cyclo[CCCH2CHCCCHCH2]* on Rh(211) | rev-vdW-DF2 | nearest surface Rh distance from adsorbate C 2.06 Å | r_max(C–C), adsorbate-internal bonds 1.54 Å